r2SCAN+rVV10//rev-vdW-DF2 run on the reaction CCHO* + O* → CCO* + OH* on Mo(321) (remark: the same calculation in rev-vdW-DF2 missed its lab check) finished: activation barrier from the separately adsorbed reactants = 1.72 eV
RPBE//rev-vdW-DF2 run on the reaction Ru(CH2CHCHCH2)(PhEt)* + O* → Ru(CH2CHCHCH)(PhEt)* + OH* on Ru(10-15), PhEt: ethylbenzene (remark: a lower path, on which other bonds change too, may exist; a much lower path may exist; further bonds break past the saddle) finished: activation barrier from the separately adsorbed reactants = 2.58 eV